## InCdRbI4Br2 in C2, #5
DFT (LDA) results
remark: doubtful: it relaxed to a cell whose proportions differ from the given one's by over 8%
E_form: -1.34 eV/atom

## BiCu2SbS2F4 in Amm2, #38
vdW-DF-cx results
remark: doubtful: it relaxed to a cell whose proportions differ from the given one's by over 8%
electron effective mass m*: 0.42 m_e

## NiZrSi2 in Cmcm, #63, (001)-oriented surface, 3.8 Å thick
DFT-PBEsol results
calculated energy gap: 0.00 eV

## TaNb7As3P5 in C2, neutral As vacancy (next to 6 Nb), 32-atom cell, from the pure elements
DFT-PBEsol results
defect formation energy: 4.00 eV

## CrSeI in Pmmn, #59, two-dimensional crystal, 3 monolayers
DFT (LDA) results
net spin moment: 1.00 μB/atom

## La5RuSn2, (010) film, about 12 Å thick (on the ordered crystal's own axes), with Y for the outermost La
hybrid DFT (HSE06) results
electronic density of states near the Fermi level (within about 0.2 eV): 0.776 states/eV per atom

## GaZn3Pt4 in I4/mmm, #139, (100)-oriented surface, 10.0 Å thick
DFT-PBEsol results
calculated energy gap: 0.00 eV

## TaRb2F2Br4 in C2/m, #12
DFT-PBEsol results
E_form: -1.98 eV/atom

## Ga3Ru2La in P6/mmm, #191, germanium substitutional on gallium (GeGa), sublattice concentration 1/18
SCAN+rVV10 results
electronic density of states near the Fermi level (within about 0.4 eV): 0.759 states/eV per atom

## Pt3Co6NbTi2 in Pm, #6, copper substitutional on platinum (CuPt) (next to 8 Co, 2 Nb and 2 Ti), sublattice concentration 1/6
HSE12s results
electronic density of states near the Fermi level (within about 0.4 eV): 0.446 states/eV per atom
spin polarization near E_F: 12.39 %
net spin magnetisation per cell: 16.67 μB
highest spin moment of any atom: 2.343 μB

## In4Au4Ag5Ni3 in P-43m, #215
DFT (r2SCAN) results
remark: doubtful: the cell and its end members may not have kept one structure
mixing energy relative to Ni2AuIn and Ag2AuIn in the Fm-3m structure: 53.16 meV per atom

## Ca3Sn in P63/m, neutral Sn vacancy, 24-atom cell, Ca-rich
DFT-PBEsol results
defect formation energy: 1.45 eV